crystal & case & theory & remark & principal ¹⁸³W hyperfine coupling constant (smallest in magnitude) [MHz] & ¹⁸³W A-tensor principal component with the second-largest absolute value [MHz] & ¹⁸³W hyperfine coupling A_zz (principal component with the largest absolute value) [MHz] \\
\hline
gallium(III) arsenide (GaAs) & W dopant on a Ga site, charge +1, spin 1, about Td symmetry, nucleus: W with 4 As at 2.46 Å, part of the defect and with the most spin & DFT-HSE06 & transition-metal guests' couplings missed their lab check; much of the isotropic part may be the PAW potential's error; the PAW potential made test molecules' isotropic parts too large; the orbital term is left out, and may be large; the isotropic part lacks core polarization; in a test radical the isotropic part was over 25% off the all-electron value & -50.2 & -50.2 & -50.2 \\